First-principles data

formula & symmetry & case & functional & remark & result \\
\hline
AuGaS2 (gold gallium sulfide) & Cc, no. 9 & (010) surface, 8.4-Å-thick slab & rev-vdW-DF2 & doubtful: it includes the strain energy of another functional's geometry & surface energy 0.43 J/m² \\
Sr-Cu compound SrCu3 & R-3m, no. 166 & - & r2SCAN & - & density of states within about 0.2 eV of the Fermi level 0.363 states/eV per atom; mean Fermi velocity 6.902 10⁵ m/s \\
PtCs2F4Cl2 & I4/mmm, no. 139 & - & PBEsol & - & formation energy -1.89 eV per atom \\
BaO3 (barium oxide) & Aea2, no. 41 & (010) surface, 14.3-Å-thick slab & HSE06 & - & mean distance to the nearest neighbour 1.735 Å; distance between the film's outermost nuclei 12.32 Å; shortest distance between two atoms 1.420 Å \\
NbMo2CrN4 (niobium molybdenum chromium nitride) & P3m1, no. 156 & tantalum-on-niobium substitution, 1-in-4 replacement & r2SCAN & - & lattice constant a 2.823 Å; lattice constant c 11.24 Å; mean distance from the doped site to its 6 nearest neighbours 2.232 Å; change in volume per atom 0.010 % \\
Sr-Ca-Mg-In compound Sr2Ca2MgIn3 & R3m, no. 160 & - & r2SCAN+SOC & doubtful: it includes the strain energy of another functional's geometry & energy of mixing from Sr4MgIn3 and Ca4MgIn3 in the R-3m structure 8.741 meV/atom \\
Cs3MnH5 & I4/mcm & - & HSE06 & - & lattice constant a 8.390 Å; lattice constant c 12.66 Å \\
Ba-Ca-Zn compound Ba2CaZn11 & Immm, no. 71 & - & SevenNet-0 (machine-learned potential) & - & formation energy -0.21 eV per atom \\